DFT results

Crystal & Space group & System & Theory & Workfunction [eV] \\
\hline
antiperovskite CInTi$_{3}$ & - & (111) face, outermost layer a half-occupied layer of C, subsurface Ti$_{3}$In & r²SCAN & 4.67 \\
NdNiGa₂ & Cmmm, orthorhombic & (100) surface, NdNiGa₂ termination above NdNiGa₂ & r²SCAN & 3.99 \\
CuMg₇O₈ & P4/mmm, tetragonal & (101) surface, CuMgO₂ termination above Mg₂O₂ & r²SCAN & 4.50 \\
A15 GaNb$_{3}$ & Pm$\bar{3}$n & (100) face, outermost layer Nb, subsurface Nb$_{2}$Ga & r²SCAN & 3.68 \\
GaMg$_{2}$ & P$\bar{6}$2c & (0001) face, outermost layer a half-occupied layer of Ga, subsurface 3 Mg & r²SCAN & 3.34 \\
LaOSe$_{2}$V & C2/m & (100) face, outermost layer O, subsurface La & r²SCAN & 2.37 \\
SmTl$_{3}$ & Pm$\bar{3}$m & (110) face, outermost layer 2 Tl, subsurface SmTl & r²SCAN & 3.83 \\
CuAl & C2/m & (001) surface, ending in Cu over Al & r²SCAN & 4.65 \\
Fe$_{3}$Al (triiron aluminide) & Fm$\bar{3}$m & (110) face, outermost layer Fe$_{3}$Al, subsurface Fe$_{3}$Al & r²SCAN & 4.76 \\
cubic Laves phase Co$_{2}$Sc & - & (110) face, outermost layer Co, subsurface ScCo & r²SCAN & 4.00 \\
PdS$_{4}$U$_{2}$ & Fdd2 & (011) face, outermost layer S, subsurface S and U & r²SCAN & 4.93 \\
AsPd$_{5}$Y & P4/mmm & (100) face, outermost layer Pd$_{3}$As, subsurface YPd$_{2}$ & r²SCAN & 4.82 \\